Simulation summary

DFT (r2SCAN) predicts that the Ta(i) defect in MgSe8Zn7 (#216) (an ordered alloy) has a Ta–Se nearest-neighbour bond length for charge +5 of 2.40 Å, a Ta–Se nearest-neighbour bond length for charge +3 of 2.67 Å, a Ta–Zn nearest-neighbour bond length for charge +2 of 2.74 Å and a Ta–Zn nearest-neighbour bond length for charge +1 of 2.50 Å.